DFT results

amorphous InGaZnO4 generated with a cooling rate of 3 K/ps, O atom (bonded to 1 In and 1 Ga at 1.78 to 2.04 Å), defect-free, melt-quenched sample 8 | HSE06 on r2SCAN geometries (remark: such values missed their lab check; a learned potential made the glass) | electric quadrupole coupling constant C_Q of the O-17 nucleus -4.54 MHz